DFT results

compound	symmetry	case	theory	remark	result	measured
triclinic Sc5SeS5	P-1	(010) surface plane, 16.4-Å-thick slab	DFT-r2SCAN	-	density of states within about 0.2 eV of the Fermi level 0.362 states/eV per atom	-
tetragonal NiB (nickel boride)	I4_1/amd	(110) surface plane, 5.2-Å-thick slab	HSEsol	doubtful: it includes the strain energy of another functional's geometry	surface energy 2.05 J/m2	-
trigonal Ta-Co-Sn compound Ta6CoSn2	P31m	Pb-for-Sn substitution (PbSn), 1-in-6 replacement	DFT-HSE06	-	density of states within about 0.4 eV of the Fermi level 0.432 states/eV per atom	-
tetragonal Y2ZrP3 (yttrium zirconium phosphide)	I4/mmm	-	r²SCAN+SOC	-	density of states within about 0.2 eV of the Fermi level 0.253 states/eV per atom	-
monoclinic SrYAuSe3 (strontium yttrium gold selenide)	P2_1/m	(010) surface plane, 8.2-Å-thick slab	DFT-r2SCAN	-	surface energy 0.51 J/m2	-
hexagonal GaInO3	P6_3/mmc	-	DFT-HSE06	-	computed widest gap near the Fermi level 3.304 eV; computed gap between filled and empty levels 3.304 eV	GaInO3 (β-Ga2O3 type, C2/m): band gap 3.3 eV (approximate)
hexagonal Ca-Au-Al compound CaAu2Al	P6_3/mmc	Ni-for-Au substitution (NiAu), 6.25% Ni substitution	DFT-r2SCAN	-	lattice constant a 4.433 Å; lattice constant c 9.741 Å; mean distance from the doped site to its 11 nearest neighbours 2.905 Å; change in volume per atom -0.847 %	-
trigonal MgAuP (magnesium gold phosphide)	P3m1	(11-20) surface plane, 8.2-Å-thick slab	DFT-HSE06	-	computed band gap 0.66 eV	-